Calculated properties

[LDA] ReSSe (space group No. 160): D(E) averaged from about 0.2 eV below to about 0.2 eV above EF = 0.746 states/eV per atom, average band velocity magnitude at EF = 3.275 10⁵ m/s
[PBE] Pt2Al3 (space group P-3m1): D(E) averaged from about 0.2 eV below to about 0.2 eV above EF = 0.177 states/eV per atom
[r2SCAN] ZrPtNi2Si4 (space group Pm), +4.5% shear strain between [010] and [001]: D(E) averaged from about 0.2 eV below to about 0.2 eV above EF = 0.368 states/eV per atom, energy difference ΔE with respect to the unstrained lattice = 5.839 meV per atom, τ = 2.819 GPa
[PBEsol] CaSb2Zn2 (space group No. 164), 0.5 GPa: D(E) averaged from about 0.2 eV below to about 0.2 eV above EF = 0.049 states/eV per atom
[LDA] MoSe4Sn (space group No. 187): D(E) averaged from about 0.2 eV below to about 0.2 eV above EF = 0.336 states/eV per atom
[PBEsol] C4NbTi3 (space group No. 47) (remark: doubtful: the k-mesh, or the interpolation on it, may be too coarse): D(E) averaged from about 0.2 eV below to about 0.2 eV above EF = 0.244 states/eV per atom
[PBE] TiV (space group No. 187): D(E) averaged from about 0.2 eV below to about 0.2 eV above EF = 1.816 states/eV per atom, average band velocity magnitude at EF = 2.386 10⁵ m/s
[PBE] ordered Hf0.5Zr0.5 (space group No. 187): D(E) averaged from about 0.2 eV below to about 0.2 eV above EF = 0.910 states/eV per atom, average band velocity magnitude at EF = 3.101 10⁵ m/s
[PBE+D3(BJ)] monoclinic BaBiO3 (space group No. 12), (100) in-plane biaxial strain of +3%: D(E) averaged from about 0.2 eV below to about 0.2 eV above EF = 0.038 states/eV per atom, energy difference ΔE with respect to the unstrained lattice = 19.37 meV per atom, mean in-plane stress (negative in compression) = 6.076 GPa
[PBEsol] ordered Cs0.75Rb0.25 (space group No. 225): D(E) averaged from about 0.2 eV below to about 0.2 eV above EF = 1.072 states/eV per atom, average band velocity magnitude at EF = 4.472 10⁵ m/s
[PBEsol] Ti3Co3Ge2Si (space group P-62m), +0.5% biaxial strain in the (0001) plane (remark: doubtful: the average over energy may be far from the value at the Fermi level itself, and can even change the other way): D(E) averaged from about 0.2 eV below to about 0.2 eV above EF = 0.878 states/eV per atom
[LDA] Mn4HgPb (space group P-6m2), +1.2% biaxial strain in the (10-10) plane: D(E) averaged from about 0.2 eV below to about 0.2 eV above EF = 1.003 states/eV per atom, spin polarization ratio near the Fermi energy = 17.90 %, maximum local spin moment = 3.201 μB
[rev-vdW-DF2] BrNNa2 (space group No. 187): D(E) averaged from about 0.2 eV below to about 0.2 eV above EF = 0.298 states/eV per atom
[r2SCAN] NbO3Pb (space group No. 221), keeping the BaNbO3 lattice: D(E) averaged from about 0.2 eV below to about 0.2 eV above EF = 0.401 states/eV per atom
[PBEsol] AuSn2Sb2 (space group C2/c): D(E) averaged from about 0.2 eV below to about 0.2 eV above EF = 0.411 states/eV per atom
[LAK] HfSi (space group No. 65), keeping the TiSi lattice (remark: doubtful): D(E) averaged from about 0.2 eV below to about 0.2 eV above EF = 0.301 states/eV per atom
[TPSS] CTiW (space group No. 156), (10-10) in-plane biaxial strain of +1%: D(E) averaged from about 0.2 eV below to about 0.2 eV above EF = 0.292 states/eV per atom, average band velocity magnitude at EF = 2.245 10⁵ m/s
[PBEsol] alpha-MnAs (space group P63/mmc): D(E) averaged from about 0.2 eV below to about 0.2 eV above EF = 0.692 states/eV per atom, average band velocity magnitude at EF = 3.375 10⁵ m/s, spin polarization ratio near the Fermi energy = -18.87 %, maximum local spin moment = 2.901 μB [expt.: ordered moment = 2.7 μB (powder, for Mn, 293 K, form factor extrapolated to H = 0, neutron diffraction)]
[PBEsol] BaNbPt4 (space group No. 216): D(E) averaged from about 0.2 eV below to about 0.2 eV above EF = 1.154 states/eV per atom
[LDA (VWN)] N3Ru2Ta4 (space group No. 12), keeping the Ta4Nb2N3 lattice: D(E) averaged from about 0.2 eV below to about 0.2 eV above EF = 0.662 states/eV per atom
[PBE] BiO3Ru (space group No. 161), +1.5% uniaxial deformation along [0001]: D(E) averaged from about 0.2 eV below to about 0.2 eV above EF = 0.721 states/eV per atom, energy difference ΔE with respect to the unstrained lattice = 0.524 meV per atom, axial stress under uniaxial loading (tensile positive) = 1.084 GPa
[PBEsol] ScBi2TiO6 (space group R3): D(E) averaged from about 0.2 eV below to about 0.2 eV above EF = 0.239 states/eV per atom
[PBE] D019 SnTi3 (space group No. 194): D(E) averaged from about 0.2 eV below to about 0.2 eV above EF = 1.036 states/eV per atom
[PBE] hexagonal InNi2 (space group No. 194), 6 GPa (remark: doubtful): D(E) averaged from about 0.2 eV below to about 0.2 eV above EF = 0.626 states/eV per atom
[PBE] PbCdSSe (space group Pmm2): D(E) averaged from about 0.2 eV below to about 0.2 eV above EF = 0.050 states/eV per atom
[PBEsol] PdS2SnTe2 (space group No. 10): D(E) averaged from about 0.2 eV below to about 0.2 eV above EF = 0.257 states/eV per atom
[PBE] ordered Sn0.25Si0.25Ge0.5 (space group No. 160), (0001) in-plane biaxial strain of -2%: D(E) averaged from about 0.2 eV below to about 0.2 eV above EF = 0.075 states/eV per atom, energy difference ΔE with respect to the unstrained lattice = 8.904 meV per atom, mean in-plane stress (negative in compression) = -2.732 GPa
[PBEsol] FGaMnO5Sr2 (space group No. 47) (remark: not the ground state; doubtful): D(E) averaged from about 0.2 eV below to about 0.2 eV above EF = 0.091 states/eV per atom, spin polarization ratio near the Fermi energy = 87.29 %
[rev-vdW-DF2] ZnSiP2 (space group R3m): D(E) averaged from about 0.2 eV below to about 0.2 eV above EF = 0.127 states/eV per atom
[WC] rhombohedral Cr2Se3 (space group No. 148), +2.4% biaxial strain in (0001), no Poisson relaxation (remark: doubtful): D(E) averaged from about 0.2 eV below to about 0.2 eV above EF = 0.183 states/eV per atom, spin polarization ratio near the Fermi energy = 96.14 %
[PBE] HfMoN2Cl2, sheet: D(E) averaged from about 0.2 eV below to about 0.2 eV above EF = 0.342 states/eV per atom
[PBE] Cl3In2Mn2N3 (space group No. 187): D(E) averaged from about 0.2 eV below to about 0.2 eV above EF = 0.156 states/eV per atom, spin polarization ratio near the Fermi energy = 66.90 %, maximum local spin moment = 3.528 μB